Calculations on ZrTi2 [P6/mmm, #191] with r²SCAN yield a ΔHf of 0.0 eV/atom.
With r²SCAN, we obtain for LaNiAl6 [P4/mmm] a ΔHf of -0.5 eV/atom.
Calculations on HfVSi [I4/mmm, #139] (without spin polarization) with r²SCAN yield a ΔHf of -0.8 eV/atom.
With r²SCAN, we obtain for perovskite CaRhO3 [Pnma] a ΔHf of -1.9 eV/atom.
Calculations on Sr2BN2F [Pnma] with r²SCAN yield a ΔHf of -2.0 eV/atom.
Calculations on Ba4Si3Br2 [P2_1/c, #14] with r²SCAN+rVV10 yield a ΔHf of -1.2 eV/atom.
Calculations on chalcopyrite ZnSiP2 [I-42d] with r²SCAN+rVV10 yield a ΔHf of -0.4 eV/atom. As measured, it has a formation enthalpy of -123.9 kJ/mol, or -0.321 eV/atom.
With r²SCAN, we obtain for K3Na(SO4)2 [P-3m1] a ΔHf of -2.0 eV/atom.
Calculations on CdGaSbTe [R3m, #160] with r²SCAN yield a ΔHf of -0.4 eV/atom.
With r²SCAN, we obtain for YPtSb [F-43m, #216] a ΔHf of -1.4 eV/atom.
With r²SCAN+rVV10, we obtain for Gd3Te4 [I4/mmm, #139] a ΔHf of -1.6 eV/atom.
With HSE, we obtain for Y2Mn2O7 [Fd-3m, #227] a ΔHf of -2.7 eV/atom.